Calculated properties

InGaSb2 in P3m1, no. 156, +2% biaxial strain in the (0001) plane by PBE+D3 -> strain energy per atom 7.440 meV per atom, average in-plane normal stress (+ tensile, − compressive) 1.759 GPa
α-quartz silicon dioxide in P3221, no. 154, +2% uniaxial strain along [0001], other dimensions held by PBEsol -> strain energy per atom 1.115 meV per atom, axial stress under uniaxial loading (tensile positive) 1.798 GPa
Sn2GeSiO8 in Pmmm, no. 47, -1% biaxial strain in the (100) plane by MACE-MPA-0 (machine-learned potential) -> strain energy per atom 2.084 meV per atom, average in-plane normal stress (+ tensile, − compressive) -3.138 GPa
CaCl2 (calcium dichloride) in Fm-3m, no. 225, +1.12% shear strain between [110] and [001] by revPBE -> strain energy per atom 0.044 meV per atom, σ_shear 0.045 GPa
CaZrCd4Sb4 in P2/m, no. 10, -1% biaxial strain in the (001) plane by PBEsol -> strain energy per atom 1.438 meV per atom, average in-plane normal stress (+ tensile, − compressive) -0.741 GPa
Mn6AuGaC2 in P4/mmm, no. 123, +1% biaxial strain in the (100) plane by r2SCAN (remark: doubtful: it includes the strain energy of another functional's geometry) -> strain energy per atom -3.882 meV per atom
wurtzite indium(III) antimonide, +1% biaxial strain in the (0001) plane by PBEsol -> strain energy per atom 1.521 meV per atom, average in-plane normal stress (+ tensile, − compressive) 0.860 GPa
BaFe2TiO6 in R3, no. 146, -1% uniaxial strain along [0001] by rigid-ion Morse (force field) -> strain energy per atom 0.826 meV per atom, axial stress under uniaxial loading (tensile positive) -2.224 GPa
monoclinic BaBiO3 in C2/m, +2.25% shear strain between [100] and [010] by r2SCAN -> strain energy per atom 0.928 meV per atom, σ_shear 0.820 GPa
TiGeO4 in P-421m, -2.25% biaxial strain in the (001) plane, other dimensions held by rigid-ion Morse (force field) -> strain energy per atom 19.62 meV per atom, average in-plane normal stress (+ tensile, − compressive) -14.85 GPa
ZrMoSi4 in P2, +0.8% biaxial strain in the (010) plane by MACE-MPA-0 (machine-learned potential) -> strain energy per atom 1.953 meV per atom, average in-plane normal stress (+ tensile, − compressive) 2.579 GPa
Zn2Al5 in C2/m, no. 12, +3% biaxial strain in the (001) plane by MACE-MPA-0 (machine-learned potential) -> strain energy per atom 6.985 meV per atom, average in-plane normal stress (+ tensile, − compressive) 2.222 GPa
TaReSi in Ima2, +0.5% biaxial strain in the (100) plane by PET-MAD-S 1.6 (machine-learned potential) -> strain energy per atom 0.673 meV per atom, average in-plane normal stress (+ tensile, − compressive) 1.419 GPa
antifluorite potassium monoxide in Fm-3m, no. 225, -0.8% uniaxial strain along [111] by PET-OMAD-S (machine-learned potential) -> strain energy per atom 0.096 meV per atom, axial stress under uniaxial loading (tensile positive) -0.182 GPa
WO3 (tungstic oxide) in P-421m, no. 113, -1.2% biaxial strain in the (001) plane by r2SCAN -> strain energy per atom 3.552 meV per atom, average in-plane normal stress (+ tensile, − compressive) -3.446 GPa
Hg5SSe4 in R3m, +2% uniaxial strain along [0001], other dimensions held by r2SCAN -> strain energy per atom 2.774 meV per atom, axial stress under uniaxial loading (tensile positive) 1.570 GPa
fluorite-type strontium difluoride, +2.4% biaxial strain in the (110) plane, other dimensions held by MACE-MPA-0 (machine-learned potential) -> strain energy per atom 8.507 meV per atom, average in-plane normal stress (+ tensile, − compressive) 3.144 GPa
Sc3Al2N5 in C2/m, no. 12, -3% biaxial strain in the (100) plane by PBEsol -> strain energy per atom 30.33 meV per atom, average in-plane normal stress (+ tensile, − compressive) -16.47 GPa
B20 CoSi in P213, +2.4% biaxial strain in the (001) plane by GFN1-xTB (tight binding) -> strain energy per atom 12.89 meV per atom, average in-plane normal stress (+ tensile, − compressive) 7.122 GPa
K2NiF4-type barium orthoplumbate, +1.8% shear strain between [001] and [110] by PET-OMAD-S (machine-learned potential) -> strain energy per atom 0.643 meV per atom, σ_shear 0.664 GPa
MgCdHg2Te4 in Pmm2, -1.5% uniaxial strain along [001] by PBE -> strain energy per atom 0.558 meV per atom, axial stress under uniaxial loading (tensile positive) -0.310 GPa
SiGe7 in Pmm2, no. 25, +1% biaxial strain in the (001) plane by GFN1-xTB (tight binding) -> strain energy per atom 1.711 meV per atom, average in-plane normal stress (+ tensile, − compressive) 1.204 GPa
VNbO4 in Cmmm, no. 65, -2.4% uniaxial strain along [100] by SevenNet-0 (machine-learned potential) -> strain energy per atom 7.407 meV per atom, axial stress under uniaxial loading (tensile positive) -8.481 GPa
rock-salt lead(II) telluride, -1.5% uniaxial strain along [111] by PBE -> strain energy per atom 0.929 meV per atom, axial stress under uniaxial loading (tensile positive) -0.556 GPa
ZrSiC2 in Cm, no. 8, -3% uniaxial strain along [001], other dimensions held by PBE -> strain energy per atom 12.77 meV per atom, axial stress under uniaxial loading (tensile positive) -11.15 GPa
WMoSi4 in P2, +1.5% biaxial strain in the (001) plane by PBEsol -> strain energy per atom 7.511 meV per atom, average in-plane normal stress (+ tensile, − compressive) 6.109 GPa
CoNi3Ge2Si2 in Pmm2, no. 25, -2.4% uniaxial strain along [010] by PET-OMat-S (machine-learned potential) (remark: doubtful) -> strain energy per atom 0.479 meV per atom, axial stress under uniaxial loading (tensile positive) -0.554 GPa
Sb2STe2 in P3m1, no. 156, -3.6% biaxial strain in the (0001) plane by PBE+D3(BJ) -> strain energy per atom 20.09 meV per atom, average in-plane normal stress (+ tensile, − compressive) -3.204 GPa
TiSnO4 in Pnc2, no. 30, -2.4% uniaxial strain along [010] by PBE -> strain energy per atom 3.464 meV per atom, axial stress under uniaxial loading (tensile positive) -3.771 GPa
Mo2S3Se, sheet, -1% biaxial strain in its plane by Stillinger-Weber (force field) -> strain energy per atom 2.411 meV per atom, average in-plane stress (tensile positive) -1.369 N/m
InGa2AlSb4 in R3m, no. 160, -1.5% uniaxial strain along [0001] by PBEsol -> strain energy per atom 1.877 meV per atom, axial stress under uniaxial loading (tensile positive) -1.280 GPa
V2NbTa2C5 in Cm, no. 8, +1.2% shear strain between [100] and [010] by PET-MAD-S 1.6 (machine-learned potential) -> strain energy per atom 0.974 meV per atom, σ_shear 2.574 GPa